First-principles data

[PBEsol] TaTiO4 (P-4m2): total magnetic moment per atom = 0.15 μB per atom
[PBE] CsCl-type AlRh: density = 7.976 g cm⁻³, nearest-neighbor distance averaged over all atoms = 2.599 angstrom, a-axis length = 3.002 angstrom, average nearest-neighbor distance at the 8-coordinate Rh site = 2.599 angstrom; vs measured: density 8.1 g/cm³ (X-ray), a = 2.99 Å (CsCl type)
[PET-OMat-S (machine-learned potential)] H2PbRu2As2O10 (C2/m) (remark: not the ground state): mean atomic volume = 12.2 Å³ per atom
[PBEsol] VCaSrO4 (I4mm), uniaxial strain ∥ [001]: -2.4%, transverse dimensions constant: nearest-neighbor distance averaged over all atoms = 2.014 angstrom, min. Sr–1NN distance = 2.315 angstrom, longest Sr bond length in the first coordination shell = 2.655 angstrom